First-principles data

Compound, Space group, Method, ΔE_mix vs. F-43m GaN and F-43m AlN [meV atom⁻¹]
GaAl3N4, P-43m, DFT-PBEsol, 0.693